Calculated properties

## gallium monophosphide (GaP), vacancy–S complex (V_Ga–S_P), minimum-energy configuration at every charge state
DD-r²SCAN results
remark: the spin is unsure; not checked against measurements
(0/-1) defect level above the top of the valence band: 0.60 eV
pressure dependence of the (0/-1) level above EV, d(ET − EV)/dP: -10 meV/GPa
shift per unit pressure of the (0/-1) trap depth measured from the conduction band edge, EC − ET: -8 meV/GPa

## monoclinic Al₇BN₈ in Cm, Pb-for-Al substitution, ordered-alloy cell, site 4b, N coordination number 4, mean interatomic distance to these N atoms 1.90 Å
G0W0 from r²SCAN + r²SCAN relaxation energies results
remark: spin-orbit coupling matters here, and is left out; the host's gap may be too narrow; not converged with the cell's size; not checked against measurements
(+1/0) defect level above the top of the valence band: 3.48 eV
(0/-1) defect level above the top of the valence band: 3.71 eV

## α-gallium sesquioxide in R3̄c, Au interstitial defect
DD-RSH-CAM results
remark: a lower state may be missing; spin-orbit coupling matters here, and is left out; less sure for a partly filled d or f shell; the host's gap may be too wide; the guest may have taken a host atom's site; this method missed its lab check
(+4/+3) defect level above the top of the valence band: 2.04 eV
(+4/+3) defect level below the bottom of the conduction band: 3.85 eV
(+3/+2) defect level above the top of the valence band: 2.94 eV
(+3/+2) defect level below the bottom of the conduction band: 2.96 eV
(+2/+1) defect level above the top of the valence band: 3.55 eV
(+2/+1) defect level below the bottom of the conduction band: 2.34 eV

## 4H-carborundum, H–Ti complex (Hᵢ–Ti_Si), Si(k) site, total magnetization 0 μ_B (q = +1) and 1 μ_B (q = 0)
DD-r²SCAN results
remark: one charge is never the lowest (negative U)
(+1/0) defect level above the top of the valence band: 2.24 eV
(+1/0) defect level below the bottom of the conduction band: 1.27 eV

## manganese ad-atom on a single freestanding sheet of 2H-phase MoS₂
rev-vdW-DF2 results
remark: its spin or shape changed in this method; such values missed their lab check
(+1/0) defect level above the top of the valence band: 1.02 eV
(+1/0) defect level below the bottom of the conduction band: 0.71 eV
(+1/0) charge transition level relative to the vacuum level: -5.14 eV

## monoclinic ordered Sc₀.₁₂₅Al₀.₈₇₅N in Cm, B-for-Sc substitution, alloy with an ordered atomic arrangement
DD-RSH-CAM results
remark: a charge may not be stable; the carriers may be the host's own
(+2/+1) defect level above the top of the valence band: 0.01 eV
(+2/+1) defect level below the bottom of the conduction band: 5.99 eV

## cubic ordered In₀.₂₅Al₀.₇₅P in P4̄3m, Si interstitial defect, alloy with an ordered atomic arrangement
DD-RSH-CAM results
remark: a lower state may be missing; the guest may have taken a host atom's site; a charge may not be stable; this method missed its lab check
(0/-1) defect level above the top of the valence band: 2.41 eV
(0/-1) defect level below the bottom of the conduction band: 0.14 eV

## zinc monoselenide (ZnSe), Gd-for-Zn substitution
r²SCAN with HSE06 band edges + a hydrogenic model with r²SCAN's band mass results
remark: the host's gap may be too narrow; this method missed its lab check; 4f levels left out
(+1/0) defect level above the top of the valence band: 2.40 eV
(+1/0) defect level below the bottom of the conduction band: 0.02 eV

## ordered Hf₀.₅Zr₀.₅O₂ in Pc, H–W complex (Hᵢ–W_Hf), net magnetization 2 μB (q = -1), 1 μB (q = -2), metastable geometry for q = -2
HSE06 hybrid DFT results
(-1/-2) defect level above the top of the valence band: 4.75 eV
(-1/-2) defect level below the bottom of the conduction band: 0.87 eV

## stibnite diantimony trisulfide in Pnma, Pb-for-Sb substitution, Wyckoff 4c, CN = 6 (S), d_avg = 2.84 Å
HSE06 hybrid DFT results
remark: spin-orbit coupling matters here, and is left out; not checked against measurements
(+1/-1) defect level above the top of the valence band: 0.44 eV
(+1/-1) defect level below the bottom of the conduction band: 1.39 eV

## monoclinic hafnium(IV) oxide in P2₁/c, Sc–Nb complex (Sc_Hf–Nb_Hf), minimum-energy configuration at every charge state
HSE06 hybrid DFT results
remark: not checked against measurements
(0/-1) defect level above the top of the valence band: 4.00 eV
pressure dependence of the (0/-1) level above EV, d(ET − EV)/dP: 16 meV/GPa
shift per unit pressure of the (0/-1) trap depth measured from the conduction band edge, EC − ET: -16 meV/GPa

## additional yttrium atom in an amorphous SiBCN matrix containing 8% hydrogen, mean over the most stable site of each cell
PBEsol on r²SCAN geometries results
remark: not checked against measurements; the glass is a bond-switching model; the guest binds to a flaw of the glass in some cells; a charge between them is left out, as it didn't stay on the guest
(+3/+1) defect level above the top of the valence band: 0.04 eV

## tetragonal ordered Mg₀.₅Zn₀.₅Se in P4̄m2, Cu interstitial defect, alloy with an ordered atomic arrangement
HSE06 + a hydrogenic model with r²SCAN's band mass results
remark: a lower state may be missing; less sure for a partly filled d or f shell; the host's gap may be too narrow; this method missed its lab check
(+1/0) defect level above the top of the valence band: 2.90 eV
(+1/0) defect level below the bottom of the conduction band: 0.04 eV

## GaAl3P4 in P-43m, C on P's site, an ordered alloy
r²SCAN with HSE06 band edges + a hydrogenic model with r²SCAN's band mass results
remark: this method missed its lab check
(0/-1) defect level above the top of the valence band: 0.12 eV
(0/-1) defect level below the bottom of the conduction band: 2.19 eV

## W_i in amorphous GeSe, mean over the most stable site of each cell
DD-PBE0 on r²SCAN geometries results
remark: not checked against measurements; a learned potential made the glass; inside a band
(+4/+3) defect level above the top of the valence band: -0.03 eV

## rhombohedral lanthanum aluminium oxide in R3̄c, Ru-for-La substitution
DD-RSH-CAM results
remark: less sure for a partly filled d or f shell; r2SCAN misplaces the host's 4f levels; the host's gap may be too wide
(+3/+1) defect level above the top of the valence band: 1.47 eV
(+3/+1) defect level below the bottom of the conduction band: 4.95 eV
(+1/0) defect level above the top of the valence band: 2.14 eV
(+1/0) defect level below the bottom of the conduction band: 4.28 eV
(0/-1) defect level above the top of the valence band: 3.36 eV
(0/-1) defect level below the bottom of the conduction band: 3.06 eV